Calculated properties

When the (100) K2 Mg1 Sn1 Te4 surface (#121) (4.3 Å thin film) is calculated with r2SCAN, the surface energy is 0.20 J/m2.